DFT results

compound; space group; case; method; remark; result
BiNiF6; R-3; Mn substituting for Ni, 1 in 4; r2SCAN+rVV10; doubtful; net spin magnetisation per cell 8.325 μB
hcp Co; -; substitutional aluminum impurity, site fraction 1/36; r2SCAN+rVV10; doubtful; net spin magnetisation per cell 59.71 μB
InGa3Te3Se; P3m1; Bi substituting for Se, 1 in 4; r2SCAN+rVV10; doubtful: the moment doesn't fit the electron count, so bands are partly filled on this k-mesh; "net spin magnetisation per cell 0.556 μB; largest local magnetic moment (spin contribution) 0.049 μB"
FeGe2; I4/mcm; Hf substituting for Fe, 1 in 8; DFT-PBEsol; doubtful; net spin magnetisation per cell 8.249 μB